Simulation summary

- amorphous In-Ga-Zn oxide (In:Ga:Zn = 1:1:4), O atom (bonded to 4 Zn; 3.47 Å from the defect) at an O vacancy (charge 0; the missing O was bonded to 1 In and 2 Zn; nearest metals Zn at 1.6 Å, Zn at 1.7 Å, In at 1.8 Å, Zn at 2.8 Å and In at 3.0 Å): HSE06 on r2SCAN geometries (remark: such values missed their lab check; a learned potential made the glass) quadrupole coupling C_Q of ¹⁷O -0.97 MHz
- O_i near the a-ZrO2/a-Al2O3 interface, 5.3 Å into the amorphous ZrO2 from interface 1, bonded to 1 O + 2 Zr at charge +2, bonded to 3 Zr at charge -2, Fermi level at the VBM of amorphous ZrO2, against O2 molecules: HISS (remark: one site in one model; not converged with the cell's size; its depth differs with its charge; not checked against measurements) formation energy (charge -1) 3.68 eV, formation energy (charge -2) 4.98 eV
- reaction Zr(MeCp)2* → Zr(cyclo[C(CH3)CHCCHCH])(MeCp)* + H* on Al-terminated D023-ZrAl3(110): r2SCAN+rVV10//rev-vdW-DF2 (remark: the same calculation in rev-vdW-DF2 missed its lab check; the barrier may be too low, as DFT didn't follow the whole path) activation barrier from the adsorbed reactant 0.79 eV
- zinc-blende ZnS in #216, Ag-for-Zn substitution adjacent to a Na-for-Zn substitution, ground-state structure at each charge state q: DD-r2SCAN (remark: the pair may not be bound; not checked against measurements) relaxation volume (charge -2, Fermi level at the valence band top) 19.5 Å³, relaxation volume (charge -2, Fermi level at the conduction band bottom) -0.2 Å³, slope of the formation energy with tensile biaxial strain in the (001) plane (charge -2, Fermi level at the valence band top, minimum over orientations) -86 meV/%, slope of the formation energy with tensile biaxial strain in the (001) plane (charge -2, Fermi level at the valence band top, maximum over orientations) -62 meV/%, slope of the formation energy with tensile strain under uniaxial stress along [110] (charge -2, Fermi level at the valence band top, minimum over orientations) -45 meV/%, slope of the formation energy with tensile strain under uniaxial stress along [110] (charge -2, Fermi level at the valence band top, maximum over orientations) -22 meV/%
- OH-terminated amorphous HfO2 (6.7 OH nm⁻²), C atom (in a molecule with no bond to the surface; bonded to 3 H and C; one of 2 alike) of intact adsorbed Ru(EtCp)2, 0.84 nm⁻² coverage: r2SCAN ΔSCF on r2SCAN+rVV10 geometries (remark: its lab check passed, but had no case like this; one small patch, and a learned potential made the glass) core-level C 1s binding energy (from the vacuum level of the adsorbate-free surface, calibrated to one measured line) 289.15 eV
- near-interfacial nitrogen vacancy in the Si4O5N2/Si(001) system, site in the amorphous Si4O5N2 film, 1.7 Å off interface 1, CN = 3 (Si): hybrid DFT (HSE06) (remark: one site in one model; the carrier is trapped on other atoms nearby; its rebonding leaves an atom further out short of a bond; not converged with the cell's size; this method missed its lab check; includes rebonding) vertical level above valence band of Si (charge 0 to -1) 1.27 eV, relaxation energy after the vertical transition (charge 0 to -1) 0.42 eV, mass-weighted displacement ΔQ between the charge states (0/-1) 17.6 amu^½ Å
- otherwise H-covered Si(001)-2×1, band of the rock of GeH3 bonded to Si (mixed with the motion of the slab's own bonds; 4 modes per cell) at the reacting site after the step Ge2H6(g) → GeH3* + GeH3* (at the two atoms of one dimer (bare Si and bare Si)), 2.4 nm² cell: r2SCAN+rVV10 (remark: not checked against measurements; the product may have lower forms) infrared intensity (per cell, field normal to the surface) 0.9 km/mol
- bare Al(111), N atom (in NH2; bonded to 2 H, and to 2 Al of the surface; one of 2 alike) of the adsorbed product of the step N2H4 → NH2* + NH2* (N2H4 dissociates at its N-N bond), coverage 0.91 per nm²: r2SCAN on r2SCAN+rVV10 geometries (remark: the product may have lower forms) Bader charge of N (ground state) -1.72 e, Bader charge of N (with the core hole, counting its charge) -1.54 e, adsorbate's gain of Bader electrons with the core hole (which overstates the charge transfer) 0.38
- uncovered (110) face of molybdenum, band of the rock of CH3 bonded to three Mo (the higher in wavenumber of 2 such; one mode per cell) at the reacting site before the step Me* + H* → CH4 (earlier: CH4 dissociates at a bond to H), 1.1 nm² per periodic cell: DFT (PBEsol) (remark: not checked against measurements) infrared intensity (per cell, field normal to the surface) 0.0 km/mol
- cubic hafnium(IV) carbide in #225, Ge interstitial: DFT (r2SCAN) (remark: not checked against measurements; it pushes an atom of C off its site) solution energy (against bulk Ge) 6.89 eV
- rhombohedral IGZO in #160, Sc-for-Ga substitution, ordered host, 1×10²⁰ defects per cm³ in charge state 0: PBEsol (partly with r2SCAN force constants) + T-matrix and Boltzmann transport (remark: the same calculation in r2SCAN missed its lab check; the real, disordered material conducts heat much less well) mean phonon-defect scattering rate (2 THz) 0.68 ns⁻¹
- hydroxylated α-Al2O3(0001) surface with 15.3 bridging OH groups per nm², C atom (in C5H5Ni; bonded to H, 2 C and Ni; one of 5 alike) of the adsorbed product of the step O-H* + NiCp2 → O-Ni(C5H5)* + CpH, 0.73 nm⁻² coverage: PBEsol ΔSCF on r2SCAN+rVV10 geometries (remark: its lab check passed, but had no case like this; the product may have lower forms) core-level C 1s binding energy (from the vacuum level of the adsorbate-free surface, calibrated to one measured line) 288.62 eV